Computed values

- monoclinic Ti6Al3CN2 [Cm]: optB86b-vdW (remark: doubtful: it includes the strain energy of another functional's geometry) ΔH_mix relative to Ti2AlN (R3m) and Ti2AlC (R3m) -9.158 meV/atom